## Ga(CO3)F in P21/c
r2SCAN+rVV10 results
crystal density: 4.07 g/cm³
decomposition energy (negative if stable): 19 meV/atom
E_coh: 5.29 eV per atom

## V2Cr3Si in P4/nmm
r²SCAN results
crystal density: 6.24 g/cm³
decomposition energy (negative if stable): 74 meV/atom
E_coh: 4.30 eV per atom
density of states at the Fermi energy: 0.45 per eV per atom

## Tl2InTaS5 in Pc
r²SCAN results
crystal density: 6.04 g/cm³
decomposition energy (negative if stable): 38 meV/atom
E_coh: 4.06 eV per atom

## Sc2Zr5O10Se2S in R3m
r2SCAN+rVV10 results
crystal density: 5.46 g/cm³
E_coh: 7.09 eV per atom

## Sc2CO in R-3m
r²SCAN results
crystal density: 4.09 g/cm³
E_coh: 6.75 eV per atom
density of states at the Fermi energy: 0.022 per eV per atom

## TiNb4Te2S6 in P63/mmc
r²SCAN results
crystal density: 5.63 g/cm³
E_coh: 5.26 eV per atom
density of states at the Fermi energy: 0.344 per eV per atom

## ZrSb2 in Pnma
r2SCAN+rVV10 results
crystal density: 7.72 g/cm³
E_coh: 4.52 eV per atom
density of states at the Fermi energy: 0.183 per eV per atom

## Sc3Hf2Co2Pd4In2Sb3 in I-4m2
r2SCAN+rVV10 results
crystal density: 8.60 g/cm³
decomposition energy (negative if stable): 158 meV/atom
E_coh: 4.91 eV per atom
density of states at the Fermi energy: 0.32 per eV per atom

## Mo3S7 in C2
r2SCAN+rVV10 results
crystal density: 4.36 g/cm³
decomposition energy (negative if stable): 11 meV/atom
E_coh: 4.84 eV per atom

## GeSe2S in P-1
r²SCAN results
crystal density: 3.78 g/cm³
decomposition energy (negative if stable): 68 meV/atom
E_coh: 3.17 eV per atom

## SrYPd2Bi3 in Pm
r²SCAN results
crystal density: 8.85 g/cm³
decomposition energy (negative if stable): 20 meV/atom
E_coh: 3.81 eV per atom
density of states at the Fermi energy: 0.29 per eV per atom

## Al(NO3)2F in P21/c
r2SCAN+rVV10 results
crystal density: 2.42 g/cm³
decomposition energy (negative if stable): -17 meV/atom
E_coh: 4.38 eV per atom

## NiTeSe5 in P1
r2SCAN+rVV10 results
crystal density: 5.51 g/cm³
decomposition energy (negative if stable): 55 meV/atom
E_coh: 3.09 eV per atom
density of states at the Fermi energy: 0.16 per eV per atom

## GeTa2O7 in Pnna
r2SCAN+rVV10 results
crystal density: 8.30 g/cm³
decomposition energy (negative if stable): 78 meV/atom
E_coh: 6.75 eV per atom

## Ga-III in I4/mmm, no spin
r²SCAN results
crystal density: 6.49 g/cm³
E_coh: 2.70 eV per atom
density of states at the Fermi energy: 0.342 per eV per atom
measured: Ga (Cmce): density = 5905 kg/m³ (298 K), cohesive energy = 2.87 eV per atom (heat of atomization)

## Ru2P2Se in P21
r2SCAN+rVV10 results
crystal density: 7.46 g/cm³
decomposition energy (negative if stable): 72 meV/atom
E_coh: 5.25 eV per atom
density of states at the Fermi energy: 0.24 per eV per atom

## Ca2CoSn5 in I-42d
r²SCAN results
crystal density: 5.53 g/cm³
decomposition energy (negative if stable): 219 meV/atom
E_coh: 3.34 eV per atom
density of states at the Fermi energy: 0.26 per eV per atom

## KLaTaMoO6 in F-43m
r²SCAN results
crystal density: 7.05 g/cm³
decomposition energy (negative if stable): 90 meV/atom
E_coh: 6.37 eV per atom

## Fe3WO6 in Pa-3
r2SCAN+U results
crystal density: 5.89 g/cm³
decomposition energy (negative if stable): 34 meV/atom

## CrSi4O11 in P1
r2SCAN+U+rVV10 results
crystal density: 2.45 g/cm³
decomposition energy (negative if stable): 69 meV/atom

## ZrTi2N4 in Fd-3m
r²SCAN results
crystal density: 4.94 g/cm³
decomposition energy (negative if stable): 116 meV/atom
E_coh: 6.51 eV per atom

## Mo2Pt3 in Immm
r²SCAN results
crystal density: 17.02 g/cm³
E_coh: 5.98 eV per atom
density of states at the Fermi energy: 0.737 per eV per atom

## HfS2 in P63/mmc
r2SCAN+rVV10 results
crystal density: 6.02 g/cm³
decomposition energy (negative if stable): 244 meV/atom
E_coh: 5.84 eV per atom
measured: HfS2 (P-3m1): density = 6.03 g/cm³

## half-Heusler YPtBi
r2SCAN+rVV10 results
crystal density: 11.01 g/cm³
decomposition energy (negative if stable): -160 meV/atom
E_coh: 5.49 eV per atom
density of states at the Fermi energy: 0.01 per eV per atom